Computed values

- gaseous Si(nPr), name: propylsilicon: ωB97X-D3(BJ) Si-C distance (center to ligand) 1.889 Å
- the aqueous cleavage of the Si-H bond of SiH(SiH3)2-H (a cluster model of silicon) by H2F3⁻, 3 further explicit waters, etchant at 1 mol/L, associative path: PBE0-D3(BJ)/SMD//B3LYP-D4 (remark: this method missed its lab check) Gibbs energy of the reactant complex relative to the separated reactants (25 °C) 29.2 kJ/mol, Gibbs energy of the first transition state relative to the separated reactants (Si-F forms and 2 H transfers, 25 °C) 70.9 kJ/mol, Gibbs energy of the intermediate relative to the separated reactants (adduct, 25 °C) 68.5 kJ/mol, Gibbs energy of the second transition state relative to the separated reactants (Si-H breaks and 2 H transfers, 25 °C) 74.0 kJ/mol, Gibbs energy of the product complex relative to the separated reactants (25 °C) -20.9 kJ/mol
- gas-phase reaction e + SeOF3 → SeF3 + O⁺ + 2e: CCSD(T)//ωB97X-D3(BJ) (remark: not checked against measurements) thermochemical threshold energy at 0 K 16.20 eV
- pristine TiN(100), reaction Hf(NEtMe)4 → C12H31HfN4* + H* (by C-H scission, on the surface's metal atoms; Hf(NEtMe)4 = tetrakis(ethylmethylamido)hafnium), simulation cell cross-section 1.16 nm²: r2SCAN+rVV10 (remark: this method missed its lab check on barriers; crowded by its periodic images) activation barrier (from the adsorbed state) 1.18 eV, transition-state energy (relative to the separated reactants) -1.71 eV
- single Rh atom on freestanding monolayer 1H-TaS2 with a V_Ta defect, at the site of strongest binding: rev-vdW-DF2 distance from the sheet's mid-plane 0.00 Å, Bader charge of Rh 0.33 e, Hirshfeld moment of Rh 0.00 μB, net spin moment 0 μB, shortest Rh-S distance 2.43 Å, shortest Rh-Ta distance 3.31 Å
- Ru(0001) with one hcp-bound O atom per four top-layer Ru atoms (2×2 periodicity), Al atom (bonded to 2 H and N, and to O of the surface) of intact adsorbed AlH3(NMe3), adsorption density 0.99 nm⁻²: PBEsol ΔSCF on r2SCAN+rVV10 geometries (remark: not checked against measurements; at best metastable, as a reacted form is lower) core-level Al 2p3/2 binding-energy shift (relative to Al bonded to 3 H and N in gaseous AlH3(NMe3), after adding the adsorbate-free surface's work function) -0.32 eV
- HfO2 (amorphous, 6.7 surface F per nm²), inhibitor layer of (dimethylamino)trimethylsilane (bound by SiMe3(NMe2) + F* → C2H6N* + SiC3H9F), simulation cell cross-section 1.19 nm²: rev-vdW-DF2//r2SCAN+rVV10 (remark: r2SCAN+rVV10 missed its lab check on layers' densities and losses; one patch of a glass that a learned potential made; the slab has a lower form; this layer may not form) reaction energy per added molecule (from 0 to 0.8 per nm²) -0.30 eV, reaction energy per added molecule (from 0.8 to 1.7 per nm²) -0.03 eV
- cubic CoSi2 (cobalt disilicide) (No. 225), germanium atoms randomly occupying silicon lattice sites, concentration 9% on the silicon sublattice, 5.8 per 100 sites overall: r2SCAN on PBEsol geometries rough share of the projected density of states at the Fermi level (on Co) 78 %, rough share of the projected density of states at the Fermi level (on Si) 19 %, rough share of the projected density of states at the Fermi level (on Ge) 3 %
- B4C (Cm), interstitial Ni, in the growth that favours it most, with chemical potentials relative to the elements of -0.37 eV for Ni: r2SCAN with HSE06 band edges (remark: a lower state may be missing; the defect may not keep this charge in a larger cell; not checked against measurements) formation energy with Fermi level at valence band top (charge -3) 14.65 eV
- the reaction cyclo[C(CO)CHCHCHCH]* → cyclo[C(C)CHCHCHCH]* + O* on Rh(211): r2SCAN+rVV10//rev-vdW-DF2 (remark: not checked against measurements; the slab's lower magnetic state isn't used) reaction energy (each species adsorbed separately) -0.17 eV
- cubic Ag (silver) (No. 225), isolated 0.73 nm thick (110) slab, thickness 5 ML, temperature 300 K, current direction [001]: r2SCAN meta-GGA (remark: not checked against measurements) ballistic conductance per width (Fermi level shifted by -0.2 eV) 7.15 G₀/nm, ballistic conductance per width (Fermi level shifted by -0.1 eV) 7.32 G₀/nm, ballistic conductance per width (Fermi level shifted by +0.1 eV) 7.64 G₀/nm, ballistic conductance per width (Fermi level shifted by +0.2 eV) 7.79 G₀/nm
- bare Co(0001), reaction MoO2Cl2 → MoO2Cl* + Cl* at a full inhibitor layer of 3-hexyne (bound by hexyne → C6H9* + ½ H2; 3.4 per nm²), less one molecule per cell,, 1.47 nm² cell: optB88-vdW//r2SCAN+rVV10 (remark: not checked against measurements; the reference layer relaxed to a lower form) reaction energy (from the separated reactants to the adsorbed products) -2.45 eV
- clean Si(001)-(2×1) under −3.0% biaxial strain, reaction Ge2H6(g) → GeH3* + GeH3* (dissociative adsorption; the two halves go to facing atoms of two dimer rows) at whichever two nearby dimer atoms give the lowest path (bare Si and bare Si), periodic surface cell, 2.22 nm²: transition-state theory on RPBE//r2SCAN+rVV10 (remark: r2SCAN+rVV10 missed its lab check on barriers; a state with two lone dangling bonds may have a lower, spin-polarized form) log10 of the rate of crossing the barrier in s⁻¹ (from the gas at 1 Torr, per free site, 400 °C) -5.6, log10 of the rate of crossing the barrier in s⁻¹ (from the gas at 1 Torr, per free site, 600 °C) -3.8, log10 of the rate of crossing the barrier in s⁻¹ (from the gas at 1 Torr, per free site, 800 °C) -2.7, log10 of the rate of crossing the barrier in s⁻¹ (from the gas at 1 Torr, per free site, 1000 °C) -1.9
- (101)-oriented alpha-cristobalite SiO2 with 4.9 Q3 Si-OH surface sites per nm², band of the O-H stretch of OH bonded to Si (the lower in wavenumber of 2 such; one mode per cell) at the reacting site after the step O-H* + SiH2I2 → O-SiH2I* + HI, supercell cross-section 1.6 nm²: rev-vdW-DF2 (remark: not checked against measurements; the product may have lower forms) infrared intensity (per cell, field normal to the surface) 150 km/mol
- β-gallium oxide (No. 12), interstitial K (K(i)): r2SCAN with HSE06 band edges + a hydrogenic model with r2SCAN's band mass (remark: a lower state may be missing; the host's gap may be too narrow) transition level above valence band (+1/0) 4.17 eV, transition level below conduction band (+1/0) 0.03 eV
- Mg-doped polar orthorhombic Hf0.5Zr0.5O2 (Pca2₁) with Mg on 3.12% of cation sites and charge-compensating vacancies on 1.56% of O sites, (001) film, +3% biaxial strain, Zr16Hf15MgO63 SQS cell, single domain, axis 1 = long axis, axis 3 ∥ P (fluorite reference): r2SCAN+rVV10 (remark: not checked against measurements) piezoelectric constant d33,f of a clamped film (along its normal) -7.22 pm/V
- bond scission in MoO(NH)(OH)Cl* to give MoO(OH)Cl* and NH* on a β-Mo2N(001) slab terminated by Mo and N atoms: RPBE//rev-vdW-DF2 (remark: this method puts whole depositions too far uphill) reaction energy (each species adsorbed separately) 0.42 eV
- gas-phase dissociative electron attachment e⁻ + YCp3 → YCp2 + Cp⁻: r2SCAN-D4//ωB97X-D3(BJ) (remark: not checked against measurements) thermochemical threshold energy at 0 K 2.20 eV
- OSG (SiCOH) with one methyl group per three Si atoms (modeled as Si30C10O55H30), reaction Si-CH3 + H2O → Si-OH + CH4 of one molecule with one Si-CH3 bond, for one 1.83 Å Si–C bond selected for low product energy, attacked Si coordinated by 3 O and 1 C, leaving C by 3 H and 1 Si, at 109°, 112° and 113° to the breaking bond: rev-vdW-DF2 on r2SCAN+rVV10 geometries (remark: the same calculation in r2SCAN+rVV10 missed its lab check on reaction energies; the glass is a bond-switching model) reaction energy (from the free gas and the empty glass, with the by-product removed to the gas, negative if favourable) -1.35 eV
- In2O3 in the amorphous state, reaction In-O + H2O → In-OH + H-O of one molecule with one In-O bond, for cleavage of one 2.02 Å bond selected for a low transition-state energy, where the attacked In has 6 O neighbors and the departing O has 3 In neighbors, with angles of 98° and 138° to the bond at that O: r2SCAN+rVV10 (remark: a learned potential made the glass; other bonds change too) zero-point correction to the energy of the molecule beside the bond before it reacts (relative to the free gas and the empty glass) 0.08 eV
- gas-phase reaction e + VBr4 → VBr3 + Br⁺ + 2e: CCSD(T)//ωB97X-D3(BJ) (remark: not checked against measurements; some of this molecule's thresholds have a large triples correction) thermochemical threshold energy at 0 K 14.32 eV
- wurtzite Al0.75Sc0.25N doped with 8.33% La on the cation sites, (0001) layer biaxially strained by +1%, one Al32Sc12La4N48 quasirandom cell, no configurational averaging: DFT-LDA (remark: not checked against measurements) static permittivity perpendicular to c (at fixed strain) 11.39, static permittivity along c (at fixed strain) 16.22
- initially bare Cu(110), after adsorbing 1.4 Cl per nm², removal of one surface atom as Cu(g), 0.72 nm² cell: rev-vdW-DF2//r2SCAN+rVV10 (remark: not checked against measurements; an upper bound) removal energy (at the easiest site found, with any ligands taken from the surface) 3.93 eV
- an isolated pair of neutral Na and Zr atoms, lowest electronic state found, spin-unrestricted: scalar-relativistic r2SCAN expectation value of S² (1.8 Å apart) 3.85, expectation value of S² (2 Å apart) 3.86, expectation value of S² (2.2 Å apart) 3.88, expectation value of S² (2.4 Å apart) 3.91, expectation value of S² (2.6 Å apart) 3.97, expectation value of S² (2.8 Å apart) 4.04